| crystal | system | method | remark | thermochemical threshold at 0 K [eV] |
|---|---|---|---|---|
| gas-phase dissociative electron attachment e⁻ + SbH(iPr)2 → Sb(iPr)2 + H⁻ | - | r²SCAN-D4//ωB97X-D3(BJ) | not checked against measurements | 2.08 |
| gas-phase dissociative ionization e⁻ + CoCp(CO)(thf) → Co(CO)(thf) + Cp⁺ + 2 e⁻ | thf: tetrahydrofuran | ωB97M-V//ωB97X-D3(BJ) | not checked against measurements; a ground state's spin is unsure | 11.37 |
| gas-phase dissociative electron attachment e⁻ + GeCl3(NHMe) → GeCl3⁻ + NHMe | - | CCSD(T)//ωB97X-D3(BJ) | not checked against measurements | -0.39 |
| gas-phase DEA channel TaCl$_3$(OH) + e⁻ → TaCl$_2$(OH)⁻ (rearranged) + Cl | - | CCSD(T)//ωB97X-D3(BJ) | not checked against measurements | 3.16 |